## Na(110) on KMgF3(110) (cubic perovskite structure)
r2SCAN+rVV10 with HSE06 band edges results
electron barrier: 1.99 eV

## monoclinic InNbO4(010) contacted by orthorhombic NiSi(001)
r2SCAN+rVV10 with HSE06 band edges results
remark: this method failed a lab check: a barrier's change between two metals on one substrate
electron barrier: 0.35 eV
hole barrier: 4.52 eV

## Sr5Si3 on Si(001), with segregated Sn
r2SCAN results
interface energy: 0.04 J/m²

## Cmcm HfSi2(021) on P-1 In4Sn3O12(001)
r2SCAN+rVV10 results
shortest distance across: 1.66 Å
interface dipole: -0.27 eV

## sulfur substituted for nitrogen at the interface of In0.25Ga0.75N grown on GaN(0001), 2.85×10¹⁴ atoms/cm²
r2SCAN results
energy relative to the main interface site (in place of N, in the interior of GaN): 0.49 eV
energy relative to the main interface site (in place of N, in the sixth atomic layer of GaN): 0.44 eV
energy relative to the main interface site (in place of N, in the fourth atomic layer of GaN): 0.38 eV
energy relative to the main interface site (in place of N, in the second atomic layer of GaN): 0.25 eV
energy relative to the main interface site (in place of N, in the first atomic layer of In0.25Ga0.75N): 0.00 eV
energy relative to the main interface site (in place of N, in the interior of In0.25Ga0.75N): 0.14 eV

## crystalline Hf3TiN4 gate on amorphous ZrO2, with 7 interfacial O atoms per nm²
r2SCAN results
remark: a learned potential made the glass; this method failed its lab check
effective work function: 4.119 eV

## film of amorphous Zr0.9Er0.1O1.95 on 4H-SiC
dielectric-dependent PBE0 results
remark: a learned potential made the glass; 4f levels left out
theoretical insulator gap: 5.545 eV

## orthorhombic AgCuS(010)/cubic C(100)
r2SCAN+rVV10 results
shortest distance across: 1.80 Å
interface dipole: 0.02 eV